Simulation summary

formula & symmetry & theory & result \\
\hline
monoclinic ZnHf2As & P21/m, monoclinic & r2SCAN meta-GGA & volume 18 Å³/atom \\
monoclinic C14H12BF2NO2 & Cc, monoclinic & r2SCAN+rVV10 & mean Bader basin volume (C) 10.5 Å³; mean Bader basin volume (H) 6.3 Å³; mean Bader basin volume (B) 1.1 Å³; mean Bader basin volume (O) 14.7 Å³; mean Bader basin volume (N) 12.0 Å³; mean Bader basin volume (F) 15.1 Å³ \\
orthorhombic Mn3Co2O8 & Pmn21, orthorhombic & r2SCAN+U & electron effective mass 2.10 m_e \\
monoclinic Y6PTe3Se2 & C2/m, monoclinic & r2SCAN+rVV10 & electrons per atom (filled shells, Y 4d) 2.2; electrons per atom (filled shells, P 3p) 3.8; band centre from the Fermi level (filled shells, P 3p) -3.71 eV; electrons per atom (filled shells, Te 5s) 1.6; band centre from the Fermi level (filled shells, Te 5s) -12.56 eV; electrons per atom (filled shells, Te 5p) 4.6 \\
orthorhombic SnAu5Y6 & Cmmm, orthorhombic & r2SCAN meta-GGA & volume 24 Å³/atom \\
triclinic V4OF11 & P1, triclinic & r2SCAN+U & elastic constant (C44) 24.6 GPa; elastic constant (C55) 25.6 GPa; elastic constant (C66) 86.2 GPa; elastic constant (C14) -9.0 GPa; elastic constant (C15) -0.9 GPa; elastic constant (C16) -0.1 GPa \\
orthorhombic InMnYS3 & Pnma, orthorhombic & r2SCAN+rVV10 & electron mass within layers 1.6 m_e; electron density of states mass 1.9 m_e; effective density of conduction states at 300 K 6.4e+19 per cm³; distance to the next conduction band of its spin 0.00 eV; hole mass 1.1 m_e; hole mass within layers 1.3 m_e \\
rhombohedral Ga4PtRh2Ru & R-3m, rhombohedral & r2SCAN meta-GGA & electrons per atom (filled shells, Ga 4s) 1.0; band centre from the Fermi level (filled shells, Ga 4s) -8.35 eV; electrons per atom (filled shells, Ga 4p) 2.0; band centre from the Fermi level (filled shells, Ga 4p) -5.11 eV \\